{"formula": "LiOsF6", "sg": "R-3", "case": "at 300 K", "xc": "r2SCAN meta-GGA", "third-order anharmonic force in classically sampled thermal configurations as a percent of the harmonic force": 18, "Γ_4ph as a percentage of Γ_total for heat-carrying phonons": 19, "coherence contribution to lattice thermal conductivity in percent": 14}